Computed values

When NbPtS<sub>6</sub>Sn [P3m1, no. 156] is calculated with r2SCAN+D3(BJ), the lowest optical phonon at the zone centre (negative if imaginary) is 23.83 cm⁻¹.

When Re<sub>2</sub>S<sub>5</sub>TeW [P3m1, no. 156] (lattice parameters set to WTa<sub>2</sub>S<sub>5</sub>Te values) is calculated with rVV10, the lowest optical phonon at the zone centre (negative if imaginary) is 16.11 cm⁻¹.

When Mg<sub>2</sub>Si [Fm-3m, no. 225] is calculated with r2SCAN, the lowest optical phonon at the zone centre (negative if imaginary) is 266.5 cm⁻¹, the mean lattice thermal conductivity at 300 K is 12.94 W/(m K) and the mean lattice thermal conductivity at 300 K with a single isotope of each element is 14.07 W/(m K). Experiment gives it a thermal conductivity of 7.91 W/(m K).

We ran r2SCAN on GaMnV [I4mm, no. 107] (+1.5% axial strain along [001] at fixed cross-section) and found that its lowest optical phonon at the zone centre (negative if imaginary) is 188.6 cm⁻¹.

We ran LDA on ordered ZnSe<sub>0.5</sub>Te<sub>0.5</sub> [P3m1, no. 156] and found that its lowest optical phonon at the zone centre (negative if imaginary) is 25.85 cm⁻¹.

When N<sub>4</sub>Zr<sub>3</sub> [R-3m, no. 166] ((0001) plane strained biaxially by -0.8%) is calculated with r2SCAN, the lowest optical phonon at the zone centre (negative if imaginary) is 84.29 cm⁻¹, the mean lattice thermal conductivity at 300 K is 8.791 W/(m K), the lattice thermal conductivity across the c axis at 300 K is 9.765 W/(m K), the lattice thermal conductivity along the c axis at 300 K is 6.843 W/(m K) and the mean lattice thermal conductivity at 300 K with a single isotope of each element is 8.896 W/(m K).

When ordered Si<sub>2.5</sub>Ge<sub>1.5</sub>C [R3m, no. 160] (at 8 GPa) is calculated with r2SCAN, the lowest optical phonon at the zone centre (negative if imaginary) is 63.80 cm⁻¹.

We ran PBEsol on BiGeV [I4mm, no. 107] and found that its lowest optical phonon at the zone centre (negative if imaginary) is 78.87 cm⁻¹.

When ScInN2 [I41/amd] is calculated with LDA, the lowest optical phonon at the zone centre (negative if imaginary) is 144.3 cm⁻¹.

We ran GAM on ordered CdGe<sub>0.5</sub>Si<sub>0.5</sub>N<sub>2</sub> [I-4, no. 82] (lattice parameters set to Zn<sub>2</sub>GeSiN<sub>4</sub> values) and found that its lowest optical phonon at the zone centre (negative if imaginary) is 121.1 cm⁻¹, its mean electronic relative permittivity is 5.364, its long-wavelength refractive index (mean over directions) is 2.316 and its birefringence (extraordinary less ordinary index) is -0.031.

We ran PBEsol on CuMo<sub>2</sub>Ti [F-43m, no. 216] and found that its lowest optical phonon at the zone centre (negative if imaginary) is 167.5 cm⁻¹.

When ordered InGa<sub>0.5</sub>Al<sub>0.5</sub>O<sub>3</sub> [P-6m2, no. 187] is calculated with PET-OMAD-S (machine-learned potential), the lowest optical phonon at the zone centre (negative if imaginary) is 86.82 cm⁻¹, the mean lattice thermal conductivity at 300 K is 20.30 W/(m K), the lattice thermal conductivity across the c axis at 300 K is 22.16 W/(m K), the lattice thermal conductivity along the c axis at 300 K is 16.57 W/(m K) and the mean lattice thermal conductivity at 300 K with a single isotope of each element is 20.37 W/(m K).